DFT results

Formula; Symmetry; Functional; Result; experiment
LiErMg3O5; Imm2; r2SCAN meta-GGA; volume 10 Å³/atom; -
LaMgCoIn4; P4/mmm; r2SCAN meta-GGA; calculated band gap 0.0 eV; -
RbMnO4; Pnma; r2SCAN meta-GGA; "density 3.31 g/cm³; energy above competing phases 11 meV/atom; cohesive energy 4.13 eV/atom"; density = 3.235 g/cm³ (283.55 K)
KCu3S2; C2/m; r2SCAN meta-GGA; electronic permittivity by r2SCAN 7.18; -
BaFeF4; I4/mcm; r²SCAN+U; density 4.38 g/cm³; BaFeF4 (Cmc21): density = 4.74 g/cm³
NaAl3Ti2O9; P-3; r2SCAN meta-GGA; "density 3.86 g/cm³; cohesive energy 6.27 eV/atom"; -
Fe5O4(BO3)2; P1; r²SCAN+U; "largest atomic moment 3.92 μB; magnetisation 0.22 T; lead of parallel spins over the best other order -181.8 meV per magnetic atom"; -
MgNiSi2; Cmcm; DFT (PBEsol); net magnetic moment 0.0 μB/atom; -